DFT results

DFT-PBEsol predicts that ScInS3 (Cm) has a mean atomic volume of 21.5 Å³ per atom.